crystal & system & method & remark & result \\
\hline
sapphire (Al$_{2}$O$_{3}$) & F on the O site, charge 0, spin 1/2, about C2 symmetry, nucleus: O with 4 Al at 1.86 to 1.99 Å, 1.89 Å from the atom with the most spin, mean of 2 alike & PBEsol on HSE06 geometries & this charge is never the stable one & isotropic ¹⁷O hyperfine constant A$_{iso}$ -47.8 MHz; uniaxial hyperfine constant b of the oxygen-17 nucleus (A∥ = a + 2b) -1.63 MHz; ¹⁷O nuclear quadrupole coupling e²Qq/h 2.28 MHz; atomic spin population (Voronoi partitioning) 0.019 electrons \\
bulk InAs (F-43m) in which 1.56% of the arsenic sites are occupied by selenium (impurity density 2.8×10²⁰ cm⁻³) & periodically arranged neutral impurities, cell dimensions from r2SCAN+rVV10 for the undoped crystal, no spin-orbit interaction & TASK on r²SCAN geometries & not checked against measurements & relative band velocity at E$_{F}$ (doped/undoped, with the dopant-array band-folding correction) 0.99; spectral weight retained by the unfolded band at E$_{F}$ 98 %; Se contribution to the band at the Fermi level 1.8 %; replaced-atom character of the undoped band at the Fermi surface 0.7 % \\
Cl-covered Cu(100) (1.0 Cl atoms per nm² on the terrace) & etch step *Cu + *Cl → CuCl(g) (the Cu is an adatom, and takes Cl from the terrace), simulation cell with a 1.01 nm² cross-section parallel to the surface & rev-vdW-DF2//r²SCAN+rVV10 & not checked against measurements; a higher saddle may lie on the way & ΔE‡ 0.21 eV; E$_{a}$,rev (from the adsorbed products) 0.10 eV; effective barrier including desorption, defined as the largest rise from any state to a later state 2.81 eV \\
OH adsorbed on Al-terminated RuAl(100) & - & RPBE//rev-vdW-DF2 & the same calculation in rev-vdW-DF2 missed its lab check & formation energy relative to H$_{2}$O(g) and H$_{2}$(g) -1.06 eV \\
amorphous InGaZnO$_{4}$ with a low mass density of 4.75 g cm⁻³ & O atom (bonded to 2 In and 1 Zn at 1.89 to 2.11 Å), sample 5, generated by quenching, no defect introduced & HSE06 on r²SCAN geometries & such values missed their lab check; a learned potential made the glass & ¹⁷O quadrupolar coupling constant C_Q 5.54 MHz \\
gaseous nBuOH & name: 1-butanol & r²SCAN-D4//ωB97X-D3(BJ) & this method's mean absolute error is over its lab check's limit & IE_v 9.78 eV \\
bare W(110) & reaction Mo(cht)(CO)3 → Mo(cht)(CO)2* + CO* (Mo(cht)(CO)3 = tricarbonyl(cycloheptatriene)molybdenum), 1.13 nm² cell & rev-vdW-DF2//r²SCAN+rVV10 & r2SCAN+rVV10 missed its lab check on barriers; the adsorbed molecule has a nearly broken bond & barrier height measured from the adsorbed state 0.53 eV \\
F(ads) on Ru(0001) & - & r²SCAN+rVV10//rev-vdW-DF2 & the same calculation in rev-vdW-DF2 missed its lab check & adsorption energy (negative values indicate binding) -4.22 eV; formation energy relative to HF(g) and H$_{2}$(g) -0.55 eV \\
low quartz (O$_{2}$Si) & pair made of S on the O site and a vacant Si site, charge state -2 & r²SCAN & - & net Bader charge of one oxygen atom located 3.7 Å from the centre of the defect -1.62 e; net Bader charge of one oxygen atom located 4.3 Å from the centre of the defect -1.62 e; 2-atom average of the O net atomic charge (Bader) at 4.8 Å from the defect center -1.62 e; net Bader charge of one oxygen atom located 5.0 Å from the centre of the defect -1.63 e \\
parallel bilayer of ZrSe2 in AbC CaB stacking & site letters run upward through the stack, cations lowercase and anions uppercase & optB86b-vdW & not checked against measurements; sensitive to the choice of valence shells & total energy referenced to the AbC AbC stacking order 91.83 meV per unit cell; interlayer separation measured between the facing planes of atoms 3.568 Å \\
CrB-type CaSi & - & r²SCAN & not checked against measurements & electron-phonon coupling constant λ 0.242; a-axis transport EPC constant 0.281; transport electron-phonon coupling constant λ$_{tr}$ along b 0.230; transport EPC constant λ$_{tr}$ (c axis) 0.253; logarithmically averaged phonon energy ħω_log 23.7 meV \\
near-interfacial H_i defect in an a-SiO$_{2}$/a-InGaZnO$_{4}$ stack & on the a-InGaZnO$_{4}$ side, 1.9 Å from interface 2, bonds: 1 O at charge +1, 1 Zn at charge -1 & HISS & one site in one model; the H stays a proton, with its electrons on the stack's own atoms; the same calculation in HSE06 missed its lab check & effective correlation energy U for defect charge q = 0 -1.95 eV \\
gaseous Hf(C8H8F3)2Cl2 (C8H8F3 has SMILES FC(F)(F)CC[c-]1cccc1) & from the crystal with space group C2/c, 2 formula units per primitive cell, hypothetical packing copied from the Zr analogue & rev-vdW-DF2 & - & dipole moment μ 5.13 D; average hafnium–chlorine bond length 2.403 Å; average hafnium–carbon bond length 2.507 Å \\
an adlayer of N(CH3)2 on Mo(321) & 1.11 nm² cell & optB88-vdW//rev-vdW-DF2 & - & adlayer energy of formation normalized per adsorbate, 0.9 adsorbates per nm², reference gases CH$_{4}$, NH$_{3}$ and H$_{2}$ -0.05 eV; adlayer energy of formation normalized per adsorbate, 1.8 adsorbates per nm², reference gases CH$_{4}$, NH$_{3}$ and H$_{2}$ -0.08 eV; adlayer energy of formation normalized per adsorbate, 2.7 adsorbates per nm², reference gases CH$_{4}$, NH$_{3}$ and H$_{2}$ -0.10 eV; adlayer energy of formation normalized per adsorbate, 3.6 adsorbates per nm², reference gases CH$_{4}$, NH$_{3}$ and H$_{2}$ -0.01 eV; adlayer energy of formation normalized per adsorbate, 4.5 adsorbates per nm², reference gases CH$_{4}$, NH$_{3}$ and H$_{2}$ 0.24 eV; adlayer energy of formation normalized per adsorbate, 5.4 adsorbates per nm², reference gases CH$_{4}$, NH$_{3}$ and H$_{2}$ 0.55 eV \\
the reaction SiCl3OH* → SiCl2OH* + Cl* on Si-terminated hexagonal MoSi2(10-11) & - & rev-vdW-DF2 & not checked against measurements & ΔE$_{r}$ (each adsorbed species calculated separately) -1.12 eV \\
clean, flat (101) facet of MnP-structured NiSi with Si termination & cut with its top layer 0.63 Å above the next (Si) layer, termination variant 1, primitive surface cell & r²SCAN + Boltzmann transport & this method missed its lab check on pure metals & non-specularity 1 − p of electron scattering (0 if specular) 0.431; direction-averaged (ρ − ρ$_{bulk}$)·d per surface of a thick film 11.59 μΩ cm nm; dρ/d(1/t) per surface in the thick-film limit, J ∥ [010] 8.82 μΩ cm nm; dρ/d(1/t) per surface in the thick-film limit, J ∥ [10$\bar{1}$] 14.34 μΩ cm nm; surface diffuseness 1 − p of the unrelaxed structure (0 = fully specular) 0.424; thickness-normalised excess resistivity Δρ·d for one surface of a thick film, 100% diffuse scattering 26.90 μΩ cm nm \\